formula  space group  case  functional  remark  result
calcium nickel oxide (CaNi2O4)  No. 15  -  r²SCAN+U and HSE06  -  static permittivity 14.9
D019 MoRh3  P63/mmc  -  r2SCAN  -  resistivity at 300 K 20.0 μΩ cm
bismuth pentafluoride  No. 87  electrons as charge carriers  r²SCAN + SOC  -  Seebeck coefficient at 600 K (doping 1e+18 per cm³) -579 μV/K; Seebeck coefficient at 600 K (doping 1e+19 per cm³) -382 μV/K; Seebeck coefficient at 600 K (doping 1e+20 per cm³) -195 μV/K; Seebeck coefficient at 600 K (doping 1e+21 per cm³) -65 μV/K
Ba3Sc2O5Se  No. 123  -  r2SCAN  -  highest polar longitudinal frequency 778 cm-1
niobium sesquioxide  No. 148  -  r2SCAN  -  computed least direct gap 0.38 eV
K2Ba3Cu2Sb2S10  No. 12  valence-band holes  r²SCAN + SOC  The undoped crystal's own electrons and holes change the coefficient by 10 μV/K or more up to 10¹⁸ per cm³ at 900 K, and the second set's often at heavier doping and lower temperature too. Those values hang on the gap, and on giving electrons and holes the same relaxation time. r2SCAN usually makes a gap too narrow. HSE06 gives these bands a gap of 2.23 eV  Seebeck coefficient at 600 K (doping 1e+18 per cm³) 706 μV/K; Seebeck coefficient at 600 K (doping 1e+19 per cm³) 508 μV/K; Seebeck coefficient at 600 K (doping 1e+20 per cm³) 309 μV/K; Seebeck coefficient at 600 K (doping 1e+21 per cm³) 109 μV/K
Tb2O3  Ia-3  at 300 K  r2SCAN  -  frequency below which heat is carried in 100 nm grains (50%) 71 cm-1; frequency below which heat is carried in 100 nm grains (90%) 144 cm-1
WSe2  P63mc  -  r²SCAN and r²SCAN+rVV10  signs depend on the cell's orientation  ions' part of the Pockels coefficient (r33) -0.01 pm/V; ions' part of the Pockels coefficient (r51) 0.00 pm/V; ions' part of the Pockels coefficient (r13) 0.00 pm/V
C8H16Au2N8Zn  No. 12  electrons as charge carriers  r²SCAN + SOC  -  Seebeck coefficient at 900 K (doping 1e+18 per cm³) -654 μV/K; Seebeck coefficient at 900 K (doping 1e+19 per cm³) -455 μV/K; Seebeck coefficient at 900 K (doping 1e+20 per cm³) -256 μV/K; Seebeck coefficient at 900 K (doping 1e+21 per cm³) -50 μV/K
nickel palladium fluoride (Ni2PdF6)  No. 136  T/K = 300  r²SCAN+U  -  lattice thermal conductivity within one 100 nm grain (a) 6.0 W/(m K); lattice thermal conductivity within one 100 nm grain (b) 6.0 W/(m K); lattice thermal conductivity within one 100 nm grain (c) 7.4 W/(m K)
BeCN2  No. 119  -  r2SCAN  -  electronic permittivity 3.49; ionic permittivity 2.91; refractive index 1.87; birefringence 0.648; reflectance below the gap 0.092; electronic polarisability 4.09 Å³ per formula unit
chromium titanium sulfide (Cr2TiS4)  No. 12  -  r2SCAN  without LO-TO splitting  top optical phonon 350 cm⁻¹
ErSF  No. 129  -  r2SCAN  -  static permittivity 15.5
BaAu2SiSe3S  No. 1  T/K = 600  r²SCAN+rVV10  -  median free path (heat carriers) 4.6 nm; median speed (heat carriers) 1.2 km/s; median lifetime (heat carriers) 4.1 ps
YSc(BO3)2  No. 148  valence-band holes  r²SCAN + SOC  -  Seebeck coefficient at 900 K (doping 1e+18 per cm³) 845 μV/K; Seebeck coefficient at 900 K (doping 1e+19 per cm³) 647 μV/K; Seebeck coefficient at 900 K (doping 1e+20 per cm³) 449 μV/K; Seebeck coefficient at 900 K (doping 1e+21 per cm³) 252 μV/K
iridium(IV) sulfide  No. 62  -  r2SCAN  without LO-TO splitting  top optical phonon 478 cm⁻¹